r2SCAN+rVV10 gives the band of the symmetric N-H stretch of hydrogen-bonded NH2 bonded to Al (one mode per cell) at the reacting site after the step N-H* + Hf(NMe2)4 → N-Hf(NMe2)3* + HNMe2 on (NH2 + H)/AlN(10-10) at full coverage (one NH2 atop each surface Al, one H atop each surface N) (cell covering 0.9 square nanometres) (remark: noisy force constants; the product may have lower forms; rough for a hydrogen-bonded group) a 0→1 transition wavenumber (Morse oscillator estimate) of 3267 cm⁻¹.
r2SCAN+rVV10 gives the band of the N-H stretch of weakly hydrogen-bonded NH2 bonded to Hf and Si (the lower in wavenumber of 2 such; one mode per cell) at the reacting site after the step N-HfCl3* + NH3 → N-HfCl2(NH2)* + HCl (earlier: HfCl4 binds at N-H and loses Cl as HCl) on NH2/NH-terminated β-Si3N4(0001) (6.0 NH2 nm⁻², 6.0 NH nm⁻²) (cell covering 1.5 square nanometres) (remark: such values missed their lab check in r2SCAN+rVV10; the product may have lower forms; rough for a hydrogen-bonded group) a 0→1 transition wavenumber (Morse oscillator estimate) of 3194 cm⁻¹.